Crystal & Space group & Case & Theory & Remark & Result \\
\hline
α-Sn & Fd-3m & neutral Sn vacancy, 32-atom cell & vdW-DF2 & - & density of states N(E) averaged over approximately EF ± 0.4 eV 0.428 states/eV per atom \\
MoZrSe₂Te₂ & #156 & - & rev-vdW-DF2 & - & density of states N(E) averaged over approximately EF ± 0.4 eV 0.453 states/eV per atom \\
AlTiO₃ & #161 & - & GGA-PBE & - & density of states N(E) averaged over approximately EF ± 0.4 eV 0.494 states/eV per atom; spin polarisation in the vicinity of the Fermi level 94.71 %; largest on-site spin moment 0.794 μ_B \\
Ta₅ZrC₆ & #164 & neutral missing Zr atom (v(Zr)), supercell size: 48 atoms & r2SCAN+D3(BJ) & doubtful & density of states N(E) averaged over approximately EF ± 0.4 eV 0.249 states/eV per atom \\